Calculations on PbLa₃Mo₆O₂₄ in No. 1 with r2SCANh yield a calculated direct band gap of 2.16 eV and a bandgap calculated with spin–orbit coupling (SOC) of 2.14 eV.
With HSE06, we obtain for Ba₂Ge in No. 225 a calculated direct band gap of 0.35 eV and a bandgap calculated with spin–orbit coupling (SOC) of 0.33 eV.